At the binary-encounter-Bethe (BEB) theory on G0W0 levels//ωB97X-D3(BJ) level, gaseous CdMe2 (name: dimethylcadmium) (remark: not checked against measurements) shows an electron energy at which the ionization cross section peaks of 74 eV.

At the RPBE//rev-vdW-DF2 level, the reaction Hf(CH3O)(MeCp)2(CH3)* + H* → Hf(MeCp)2(CH3)* + CH3OH* on Hf/N-terminated HfN(100) (remark: this method puts whole depositions too far uphill) shows a surface reaction energy ΔE, each adsorbate in its own cell of 1.72 eV.

At the r2SCAN with half a core hole level, an O atom (of a hydroxyl; neighbours Ga at 1.91 Å (which has 5 O), Ga at 1.91 Å (6 O); H at 0.971 Å; 0.97 Å from the defect) at interstitial H (charge +1; as a hydroxyl; nearest metals Ga at 2.3 Å, Ga at 2.4 Å, Ga at 2.7 Å, Ga at 2.9 Å and Ga at 3.1 Å) in amorphous Ga-Zn oxide (Ga:Zn = 5:1) (1 eV broadening, energy scale calibrated to ZnO's measured peak) (remark: not checked against measurements; a learned potential made the glass) shows an absolute height of the 1st of 2 peaks in the oxygen K-edge absorption spectrum of 1.24 Mb and an absolute height of the 2nd of 2 peaks in the oxygen K-edge absorption spectrum of 1.34 Mb.

At the transition-state theory on HSE06-D3(BJ)//r2SCAN+rVV10 with a ωB97M-V cluster correction level, the etch step (*Ge)SiH2F + HCl(g) → *GeH + SiH2ClF(g) (HCl breaking the last Si-Ge back bond) on H-terminated Ge(111) (one H per surface Ge atom) (1.25 nm² cell) (remark: r2SCAN+rVV10 missed its lab check on barriers) shows a log base 10 of the number of barrier crossings per second per open site from the gas at 25 °C and 1 Torr of -17.5, a log base 10 of the number of barrier crossings per second per open site from the gas at 250 °C and 1 Torr of -9.0, a log base 10 of the number of barrier crossings per second per open site from the gas at 600 °C and 1 Torr of -4.4, a log10 of the rate constant in s⁻¹ for reaction from the adsorbed state at 25 °C of -11.7 and a log10 of the rate constant in s⁻¹ for reaction from the adsorbed state at 250 °C of -1.9.

At the DD-r2SCAN level, the vacancy–indium complex (V_Ga–In_Ga) in GaN (gallium mononitride) (net spin 3 μB at charge 0 and 2 μB at charge -1) (remark: the spin is unsure) shows a ΔQ (0/-1) of 1.92 amu^½ Å and a largest single-atom relaxation between charge states 0 and -1 of 0.11 Å.

At the HSE06-D3(BJ)//r2SCAN+rVV10 with a ωB97M-V cluster correction level, the etch step (*O)SiCl3 + HCl(g) + H2O(g) → *OH + H2O(g) + SiCl4(g) (HCl breaking the last Si-O back bond, with H2O as the proton's relay; once the site has reacted with 2 HCl) on α-cristobalite SiO2(101) with 4.9 single silanols per nm² (1.63 nm² cell) (remark: r2SCAN+rVV10 missed its lab check on barriers; a higher saddle may lie on the way; the saddle covers only a later part of the step; the saddle covers only part of the step) shows a TS energy relative to isolated reactants of 0.82 eV and a reverse activation energy relative to the adsorbed products of 1.29 eV.

According to HSE06, the zirconium–germanium complex (Zr_Al–Ge_Al) in α-aluminum(III) oxide [R-3c, rhombohedral] (charge +1, spin 1/2, about C3 symmetry, nucleus: Al with 6 O at 1.82 to 2.03 Å, 3.76 Å from the atom with the most spin, mean of 3 alike) (remark: this charge is never the stable one; the isotropic part lacks core polarization) has a ²⁷Al Fermi contact coupling A_iso of 8.05 MHz and a ²⁷Al anisotropic hyperfine constant b (A∥ = a + 2b) of 0.93 MHz.

According to harmonic transition-state theory on RPBE//rev-vdW-DF2, the surface reaction RuO4_ads → RuO3_ads + O_ads on Ru(10-15) with 8.9 × 10¹⁴ cm⁻² of preadsorbed CO (1.35 nm² cell) (remark: the barrier may be too high, as the path starts above the reactants' lowest state; the layer rearranges into a higher form than its reference, and a lower one may exist; the search may have missed a lower arrangement of the layer; the saddle is mainly another motion than the bond's breaking; may be too fast, as any rise to the separated fragments isn't counted) has a log₁₀ of the reaction probability per gas-surface collision at 300 °C, without blocking by the layer of -3.3.

At the r2SCAN+rVV10 level, the reaction GeH3SiH3(g) + H* → GeH3* + SiH4(g) (exchange with a surface group; the molecule's Ge atom gives one of its own H atoms to the leaving group, and takes the surface's) at a surface Ge atom next to Si on Si(001)-2×1 with H termination (2.36 nm² cell) shows a zero-point correction to the barrier height measured from the adsorbed reactants of -0.07 eV, a zero-point energy correction to the transition-state energy relative to the separated reactants of -0.04 eV, a ZPE contribution to the adsorption energy of the intact reactant of 0.03 eV and a ZPE contribution to ΔE_rxn (separated products relative to separated reactants) of -0.01 eV.

At the HSE06 + transition-state theory with a kT/h prefactor level, V_N near the interface of coherently strained Al0.25Ga0.75N on GaN(0001) (6.0 Å into the Al0.25Ga0.75N from interface 1, the Ga face, (0001), of GaN against Al0.25Ga0.75N, total charge +2, reaction: H in the N vacancy → the vacancy + H on a nearby anion) (remark: one path at one site in one model; not checked against measurements) shows a base-10 logarithm of the zero-point-corrected forward rate in s⁻¹ at 125 °C of -15.5, a base-10 logarithm of the zero-point-corrected forward rate in s⁻¹ at 400 °C of -3.7, a decadic logarithm of the ZPVE-corrected rate constant of the reverse reaction in s⁻¹ at 125 °C of 4.2 and a decadic logarithm of the ZPVE-corrected rate constant of the reverse reaction in s⁻¹ at 400 °C of 8.0.

At the ωB97M-V/SMD//B3LYP-D4 level, the breaking of the Zr-O bond in a cluster model of ZrO2, Zr(OH)3-OZr(OH)3, on reaction with HF in the aqueous phase (6 further explicit waters, etchant at 1 mol/L, a path on which the metal first binds the new group) (remark: this method missed its lab check; includes the metal's uptake of water; the metal may hold too few waters; forms with a further bridge, which can be much lower, were left out) shows a ΔE_el(separated reactants → reactant complex) of -202.3 kJ mol⁻¹, an electronic energy ΔE of the first TS (formation of the zirconium-fluorine bond) with the isolated reactants as zero of -173.2 kJ mol⁻¹, an electronic energy of intermediate I1 (bond retained, non-aqua ligand newly attached to the metal) measured from the separated-reactant limit of -225.4 kJ mol⁻¹, an electronic energy change from the isolated reactants to transition state 2 (2 transfers of hydrogen) of -189.6 kJ mol⁻¹, a ΔE_el of INT2 vs. separated reactants (scissile bond intact, new non-aqua ligand on the metal) of -227.1 kJ mol⁻¹ and an electronic energy of TS3 (2 H transfers) relative to the separated reactants of -175.8 kJ mol⁻¹.

At the LAK ΔSCF on r2SCAN geometries level, the metal atom (of those within 4 Å) whose 1s level changes most at interstitial H (charge +1) in amorphous Ga-Zn oxide (Ga:Zn = 2:1) (remark: not checked against measurements; a learned potential made the glass; some sites include a lasting rearrangement of the glass) shows a 1σ scatter in ΔE_B(Ga 2p) over 19 sites where the atom is Ga of 0.33 eV and a 1σ scatter in ΔE_B(Zn 2p) over 13 sites where the atom is Zn of 0.34 eV.

According to r2SCAN, Y on Al's site next to interstitial N in wurtzite AlN [P63mc] (charge +2, C1 symmetry, atom: the defect's N, with 1 N, 1 Al and 1 Y as neighbours) has an on-site force constant along the stiffest axis (all other atoms fixed) of 88.0 eV/Å², an intermediate principal value of the onsite force-constant tensor Φ_ii (all other atoms clamped) of 11.4 eV/Å² and a self-force constant along the softest principal axis with the rest of the lattice frozen of 4.93 eV/Å².

According to DD-RSH-CAM, a substitutional tungsten impurity at the bismuth site (W_Bi) in monoclinic BiSbTe3 [P2/m, monoclinic] (an ordered alloy) has a d_NN(W–Te) at q = 0 of 2.80 Å and a Δr(W) from the lattice site, q = 0 of 0.27 Å.

At the r2SCAN+rVV10 level, SiH2Cl2 on the pristine SrO-terminated (001) surface of tetragonal SrTiO3 (coverage 0.83 per nm², intact) (remark: the real surface's reconstruction is left out; a bond of the surface opens) shows a d_min(Cl_ads-Sr_surf) of 3.12 Å, a d_min(Si_ads-O_surf) of 1.62 Å, a largest Δd(Si-Cl) on adsorption of 0.301 Å and a largest Δd(Si-H) on adsorption of 0.009 Å.

According to r2SCAN+rVV10, the band of the bend of CH bonded to two C and Ru (the 4th highest in wavenumber of 5 such; 4 modes per cell) at the reacting site after the step Si-H* + Ru(EtCp)(dmpd) → Si-Ru(EtCp)* + Hdmpd (dmpd = 2,4-dimethylpentadienyl) on H-terminated Si(100)-(2×1) (one H per dimer atom) (1.2 nm² cell) (remark: the product may have lower forms) has a min. harmonic freq. in the band of 853 cm^-1 and a highest harmonic frequency in the band of 907 cm^-1.

At the r2SCAN level, C_O+F near the a-SiO2/a-InGaZnO4 interface (model 2) (3.7 Å into the amorphous InGaZnO4 from interface 1) (remark: one site in one model; includes a wider rearrangement of the stack; an unsure charge correction; not checked against measurements) shows a passivation reaction energy referenced to F2 molecules, with the Fermi level at mid-gap of amorphous InGaZnO4 (negative = exothermic) of -3.61 eV and a passivation reaction energy with HF as source and 1/2 H2 as by-product, E_F at mid-gap of amorphous InGaZnO4 (negative if exothermic) of -0.79 eV.

According to DD-r2SCAN, a vacancy on the titanium sublattice (V_Ti) in anatase (titanium(IV) oxide) (net spin 1 μB at charge -3 and 0 μB at charge -4) (remark: one charge is never the lowest (negative U); such barriers missed their lab check, and real ones can be far lower) has a classical electron trapping barrier from configuration-coordinate potential energy curves, defect charge -3 before capture of 0.14 eV.

According to RPBE, O diffusion along the coincidence interface of Cu(111) with β-Si3N4(0001) (matched at 9:1 surface cells, rotated by 0°, Si3N4 strained by -0.3% and -0.3%) (remark: the same calculation in r2SCAN missed its lab check; an idealized interface) has an activation energy for diffusion along [-101] (including any defect formation energy) of 2.62 eV, an activation energy for diffusion along [1-21] (including any defect formation energy) of 2.62 eV, an activation energy in the easiest direction minus the bulk value of 2.16 eV and a minimum Q_gb plus segregation energy, relative to lattice diffusion of -0.70 eV.

At the rev-vdW-DF2 level, splitting of SiH2SiH* into SiH2* + SiH* on the mixed cobalt/silicon-terminated CoSi2(110) surface (remark: this method missed its lab check; the barrier may be far too high, as the path may not begin at the reactant's lowest pose; no saddle, as the path falls straight to the products) shows an energy of the highest point on the proposed path relative to the adsorbed reactant of 0.75 eV.

According to r2SCAN, an H interstitial near where Al2SiO5 meets the (0001) face of GaN (2.5 Å into the amorphous Al2SiO5 from interface 1, the Ga face, (0001), of GaN against Al2SiO5, bonded to 1 O at charge +1, bonded to 1 Al + 1 Si at charge -1) (remark: one site in one model; one charge is only metastable; includes a wider rearrangement of the stack; the same calculation in HSE06 missed its lab check) has a (+1/-1) charge transition level above the VBM of GaN of 2.57 eV.

At the r2SCAN level, W_Al at the RuAl(110)/α-quartz SiO2(0001) coincidence interface with O-terminated SiO2 (most stable site, one solute atom per 1.26 nm², matched at 10:6 surface cells, rotated by 0°, SiO2 strained by 1.1% and -1%) (remark: an idealized interface, with no sites tried inside the SiO2; the partner has distorted; may not be fully relaxed; the host has moments that may be an artifact; the interface was relaxed in a higher electronic state) shows a minimum W-Ru distance from the solute of 2.46 Å, a minimum W-Al distance from the solute of 2.91 Å, a W solute charge from Bader analysis of 0.82 e and a volume of the Voronoi polyhedron around the W solute of 14.7 Å3.

According to HSE06, the hydrogen–zinc complex (H_i–Zn_Ga) in β-gallium sesquioxide (charge +1, spin 1/2, on the Ga site with 4 O at a mean 1.84 Å, about C1 symmetry, nucleus: Ga with 4 O at 1.82 to 1.87 Å, 3.25 Å from the atom with the most spin) (remark: the isotropic part lacks core polarization) has an isotropic hf interaction constant a of ⁶⁹Ga of -23.2 MHz and a b(⁶⁹Ga) (axial hf term, A∥ = a + 2b) of 0.52 MHz.

According to HSE06, Hf0.5Zr0.5O2, tetragonal, S.G. P42/nmc, cation sites 3.12% Y and 3.12% P (stress-free, one quasi-random Hf15Zr15YPO64 cell) (remark: not checked against measurements) has a calculated band gap E_g (counting any defect levels) of 5.93 eV.